Computed values

formula, space group, system, theory, result
ordered InAs0.5P0.5 (11-20) surface, "P3m1, no. 156", 4.2 Å film, DFT (PBEsol), E_vac − E_VBM 5.4 eV
TiSiC2 (10-10) surface, "P63mc, no. 186", 13.8 Å film, AM05, calculated band gap E_g 0.2 eV